Computed values

1. ZnIn₂SiAs₄ (#82): an optimally tuned hybrid (PBE-based) tuned short-range exact-exchange mixing parameter 25.8 %, spread of the Wannier function used for tuning 3.61 Å²
2. AlGeTe (#166): an optimally tuned hybrid (PBE-based) tuned short-range exact-exchange mixing parameter 25.2 %, spread of the Wannier function used for tuning 2.35 Å²
3. ZnTeO₄ (#14): an optimally tuned hybrid (PBE-based) tuned short-range exact-exchange mixing parameter 25.4 %, spread of the Wannier function used for tuning 0.85 Å²
4. Al₂SbAs (#115): an optimally tuned hybrid (PBE-based) tuned short-range exact-exchange mixing parameter 30.4 %, spread of the Wannier function used for tuning 3.65 Å²
5. HfZrI8 (C2): an optimally tuned hybrid (PBE-based) tuned short-range exact-exchange mixing parameter 43.6 %, spread of the Wannier function used for tuning 2.52 Å²
6. PbTiO₃ (#148): an optimally tuned hybrid (PBE-based) tuned short-range exact-exchange mixing parameter 20.0 %, spread of the Wannier function used for tuning 1.22 Å²
7. LaBi₂CuO₄Br₂ (#119): an optimally tuned hybrid (PBE-based) tuned short-range exact-exchange mixing parameter 31.9 %, spread of the Wannier function used for tuning 0.59 Å²
8. wurtzite ZnSe (#186): an optimally tuned hybrid (PBE-based) tuned short-range exact-exchange mixing parameter 33.2 %, spread of the Wannier function used for tuning 3.17 Å²
9. Li₃In₃SiTe₄Se₄ (#3): an optimally tuned hybrid (PBE-based) tuned short-range exact-exchange mixing parameter 35.4 %, spread of the Wannier function used for tuning 3.19 Å²
10. Mg3ZnIn8S16 (P-4m2): an optimally tuned hybrid (PBE-based) tuned short-range exact-exchange mixing parameter 24.0 %, spread of the Wannier function used for tuning 2.58 Å²
11. CaIn(OH)S2 (R-3m): an optimally tuned hybrid (PBE-based) tuned short-range exact-exchange mixing parameter 24.9 %, spread of the Wannier function used for tuning 2.59 Å²
12. OsSi2P4 (Pc): an optimally tuned hybrid (PBE-based) tuned short-range exact-exchange mixing parameter 9.3 %, spread of the Wannier function used for tuning 2.40 Å²
13. monoclinic InGaO₃ (#12): an optimally tuned hybrid (PBE-based) tuned short-range exact-exchange mixing parameter 25.9 %, spread of the Wannier function used for tuning 1.07 Å²
14. Ca₆HfO₈ (#225): an optimally tuned hybrid (PBE-based) tuned short-range exact-exchange mixing parameter 29.9 %, spread of the Wannier function used for tuning 1.13 Å²
15. wolframite-type GaTaO4 (P2/c): an optimally tuned hybrid (PBE-based) tuned short-range exact-exchange mixing parameter 24.6 %, spread of the Wannier function used for tuning 1.05 Å²
16. Ag2BiBrClF3 (P-1): an optimally tuned hybrid (PBE-based) tuned short-range exact-exchange mixing parameter 43.2 %, spread of the Wannier function used for tuning 1.83 Å²